Simulation summary

## Ti₂Ge in I4/mmm, tetragonal
GGA-PBEsol results
heat of formation: -0.65 eV per atom